Computed values

| Formula | System | Theory | Remark | Mo 3d5/2 binding energy (referenced to the Fermi level, calibrated to one measured line) [eV] | ΔBE(Mo 3d5/2) vs. the substrate peak [eV] |
|---|---|---|---|---|---|
| adsorbate-free Mo (110) facet | surface Mo atom (bonded to 10 Mo, and to I of the adsorbate; level with the adsorbate-free surface's top heavy atom; one of 9 alike) beside reacted SiI4 (split into Si (on Mo) and 4 × I (on Mo)), areal coverage of 0.89 per square nanometer | PBEsol ΔSCF on r2SCAN+rVV10 geometries | its lab check passed, but had no case like this; other products may be lower | 227.71 | -0.18 |